1. ordered Hf0.5Zr0.5O2 in No. 7, oxygen vacancy paired with an yttrium substitutional on hafnium, ferroelectric orthorhombic phase with alternating (001) planes of Hf and Zr, q = -1, at the O site neighboring 2 Hf at 2.12–2.24 Å and 2 Zr at 2.15–2.26 Å: r2SCAN (remark: such values missed their lab check) initial-state O 1s core-level binding energy shift relative to the pristine crystal for an atom 2.2 Å from the defect center -0.16 eV, initial-state O 1s core-level binding energy shift relative to the pristine crystal for an atom 2.3 Å from the defect center -0.29 eV, initial-state O 1s core-level binding energy shift relative to the pristine crystal for an atom 2.4 Å from the defect center -0.31 eV, initial-state O 1s core-level binding-energy shift relative to the perfect crystal (single atom 2.7 Å from the defect center, lower value of the 2 inequivalent sites at that distance) -0.46 eV, initial-state O 1s core-level binding energy shift relative to the pristine crystal for an atom 2.7 Å from the defect center (higher value of 2 inequivalent site types at that distance) 0.01 eV, initial-state O 1s core-level binding energy shift relative to the pristine crystal for an atom 2.9 Å from the defect center -0.42 eV
2. m-HfO2, titanium substitutional on hafnium paired with a strontium substitutional on hafnium, charge state -2: r2SCAN (remark: such values missed their lab check) initial-state O 1s core-level binding energy shift relative to the pristine crystal for an atom 4.3 Å from the defect center -0.81 eV
3. hexagonal La2O3, hafnium substitutional on lanthanum paired with a germanium substitutional on lanthanum, charge state +2: r2SCAN (remark: such values missed their lab check) O 1s ΔBE (initial state, defective minus perfect crystal, 2-atom average at 4.4 Å from the defect center) -0.20 eV, initial-state O 1s core-level binding energy shift relative to the pristine crystal for an atom 5.2 Å from the defect center -0.20 eV
4. bixbyite In2O3 in No. 206, zinc substitutional on indium paired with a tungsten substitutional on indium, defect charge +2, In site with CN = 6, host d(In–O) = 2.13–2.23 Å: r2SCAN (remark: such values missed their lab check) initial-state O 1s core-level binding energy shift relative to the pristine crystal for an atom 3.0 Å from the defect center 1.47 eV, initial-state O 1s core-level binding-energy shift relative to the perfect crystal (single atom 3.4 Å from the defect center, lower value of the 2 inequivalent sites at that distance) 0.33 eV, initial-state O 1s core-level binding energy shift relative to the pristine crystal for an atom 3.4 Å from the defect center (higher value of 2 inequivalent site types at that distance) 1.30 eV, initial-state O 1s core-level binding energy shift relative to the pristine crystal for an atom 3.9 Å from the defect center 1.04 eV